First-principles data

DD-PBE0 predicts that vacant O site in amorphous InGaZnO4 (3 K/ps quench) (mean over samples, E_F = E_c, versus ½O2) (remark: a learned potential made the glass; not checked against measurements) has an E_form,min + E_mig (long-range), charge +2 of 4.63 eV.